Simulation summary

[r²SCAN with spin-orbit coupling] SnGe3Te4 (space group R3m): Eg (r2SCAN+SOC) = 0.11 eV